Simulation summary

compound  space group  functional  remark  result
La2Ti2O7 (lanthanum titanium oxide)  C2/m, No. 12  vdW-DF2  doubtful  hole eff. mass (directional harmonic avg.) 2.317 m_0
LiBa2AgP2 (lithium barium silver phosphide)  P-6m2, No. 187  N12  -  hole eff. mass (directional harmonic avg.) 0.180 m_0
ordered Mg0.25Cd0.75Se0.5Te0.5  Cm, No. 8  GGA-PBEsol  -  hole eff. mass (directional harmonic avg.) 0.204 m_0; G_Hill 14.27 GPa; aggregate Young's modulus Y (VRH) 38.70 GPa; Γ-point frequency of the computational cell's topmost phonon branch 277.5 1/cm; Poisson's ratio (Hill) 0.356; speed of sound (longitudinal, polycrystalline) 3.487 km s⁻¹
MgZn4Se4Te  Imm2  HLE16  doubtful  hole eff. mass (directional harmonic avg.) 0.589 m_0